First-principles data

DFT (PBEsol) gives orthorhombic NiBeSi (001) (Pnma, #62) (spin-unpolarized) a surface energy of 1.70 J/m2.
r2SCAN meta-GGA gives trigonal GeBrCl (0001) (P3m1, #156) a surface energy of 0.03 J/m2.
r2SCAN meta-GGA predicts that cubic CdTe2 (100) (Pa-3, #205) has a surface energy of 0.21 J/m2.
r2SCAN meta-GGA gives the (010) face of monoclinic silver hexathiohypodiphosphate (Ag2PS3) (P21/c, #14) a surface energy of 0.20 J/m2.
r²SCAN+rVV10 predicts that orthorhombic CsNaY3(O2)F9 (100) (Ama2, #40) has a surface energy of 0.65 J/m2.
r2SCAN meta-GGA gives the (011) surface of Sn2Ge3PI (Fdd2) (remark: may be polar) a surface energy of 0.35 J/m2.
r2SCAN meta-GGA predicts that the (010) surface of Sr3CaB8O16 (Pba2) has a surface energy of 0.38 J/m2.
r2SCAN meta-GGA gives the (0001) surface of ScZr4Os5 (R-3m) a surface energy of 2.85 J/m2.
r2SCAN meta-GGA predicts that tetragonal AgBS2 (103) (I-42d, #122) has a surface energy of 0.34 J/m2.
r2SCAN meta-GGA predicts that monoclinic Ca3YO4 (100) (C2/m, #12) has a surface energy of 0.84 J/m2.
r2SCAN meta-GGA predicts that orthorhombic YBeC5 (100) (Amm2, #38) has a surface energy of 1.26 J/m2.
DFT (PBEsol) predicts that cubic Ca3AlO (210) (Pm-3m, #221) has a surface energy of 0.94 J/m2.